First-principles data

[r2SCAN+rVV10] free-standing (111) slab of cubic (Fm-3m) HfO2 with 5 cation layers, at -3% biaxial strain, bare, held to its symmetry (remark: the same calculation in HSE06 missed its lab check; keeps its phase only while its symmetry is held; the k-mesh can miss a band edge): depth of the bulk valence band maximum below the average of the two surface vacuum levels = 7.47 eV
[one-shot HSE06 on r2SCAN+rVV10 orbitals and geometries] free-standing (111) slab of polar orthorhombic (Pca21) ZrO2 with 5 cation layers, polar c direction, ε_∥ = -1.5% (biaxial), each 44 Å² cell carrying 1 extra OH⁻ on its positive surface and 1 extra H⁺ on its negative surface (remark: not checked against measurements; sensitive to the arrangement of H; the k-mesh can miss a band edge): IE (positive polar face) = 7.33 eV, IE of the P⁻ face = 7.11 eV, E_vac − E_CBM at the positive polar face = 1.88 eV, electron affinity χ of the negatively poled surface = 1.66 eV, calculated bandgap energy (counting any surface states) = 5.45 eV